Computed values

| Formula | Space group | Case | lab value | Method | Theoretical energy gap [eV] |
|---|---|---|---|---|---|
| InGaSeTe | P-6m2 | +1% biaxial strain in the (0001) plane | - | r²SCAN+rVV10 | 0.16 |
| monoclinic Al₂CuPt | P2₁, no. 4 | - | - | DFT (PBEsol) | 0.00 |
| Ti2GaB | P63/mmc | - | - | DFT (r2SCAN) | 0.00 |
| orthorhombic Hf₂SrBaO₆ | Amm2, no. 38 | - | - | DFT (LDA) | 3.59 |
| cubic AlN | Pa3̄, no. 205 | - | AlN (adamantine, P63mc): band gap 6.2 eV (300 K) | HSE06@PBE | 3.66 |
| monoclinic NbYO₄ | P2₁/c, no. 14 | -1.5% biaxial strain in the (100) plane, other dimensions held | unstrained NbYO4 (C2/c): optical gap 4.3 eV (luminescence excitation spectrum) | DFT (LDA) | 2.23 |
| LaYTaNbO8 | P2 | - | - | HSE06@PBE | 5.49 |
| c-HfO₂ | - | - | HfO2 (amorphous): band gap 5.7 eV (electron energy loss spectroscopy) | PBE0@PBE | 6.26 |
| AgAsSe2 | R-3m | - | AgAsSe2 (rocksalt (B1), Fm-3m): band gap 0.9 eV | PBEsol+D3(BJ) | 0.00 |
| zincblende SiGe | - | - | Si0.5Ge0.5 (alloy, amorphous): optical gap 1.45 eV (film, hydrogenated a-Si,Ge:H, about 50 at.% Ge, glow discharge, Tauc plot) | GW (G0W0@LDA) | 0.98 |
| orthorhombic NbWO₄ | Cmmm, no. 65 | -1% uniaxial strain along [010] | - | DFT (PBEsol) | 0.00 |
| monoclinic NbTaAsP | Cm, no. 8 | - | - | mBJ | 0.00 |